SrPd4As2 (space group Cmmm, orthorhombic) by DFT-r2SCAN -> logarithmic average phonon frequency ω_log in r2SCAN 7.4 meV, clean-limit London penetration depth (r2SCAN) 62 nm, ξ0 (clean limit, r2SCAN) 168 nm, spread of SC gap Δ(k) over the FS, r2SCAN 72 %, electron–phonon coupling constant times mean square phonon energy in r2SCAN 90 meV²